Simulation summary

Crystal	Case	Functional	Remark	Result
otherwise clean Si0.5Ge0.5(001)-2×1, strained to the lattice of Si (−2.0%)	reaction GeCl3* → GeCl2* + Cl* (decomposition of an adsorbed fragment; the group's Cl moves to a surface Si atom that is two bonds from its site, and its Ge atom bonds to a surface Ge atom that is two bonds from its site) at the two atoms of one dimer (Si-GeCl3 and Si-Cl), 2.36 nm² cell	r²SCAN+rVV10	a state with two lone dangling bonds may have a lower, spin-polarized form; one random arrangement of the alloy; the reference surface relaxed to a lower form; the surface rearranged as it relaxed	ΔE_ZPE of the reaction 0.01 eV
2×1 reconstruction of the clean Si(001) surface	reaction H2Se(g) → SeH* + H* (dissociative adsorption) at facing atoms of two dimer rows (bare Si and bare Si), cell cross-section 2.36 nm² parallel to the surface	r²SCAN+rVV10	a state with two lone dangling bonds may have a lower, spin-polarized form	ΔZPE of reaction (separated reactants → product) 0.08 eV
H-covered 4H-SiC(000-1) with one adatom bound to each topmost C	etch step (*Si)CH3 + *Si-H → *Si-*Si + CH4(g) (CH4 leaving, with a neighbour's H; once the site has reacted with 2 H2), computational cell spanning 0.98 nm² in the surface plane	r²SCAN+rVV10	may include the relief of strain in an etched pit; on the hexagonally stacked one of this polytype's two terraces; other bonds change too	ZPE correction to ΔE to the separated products -0.08 eV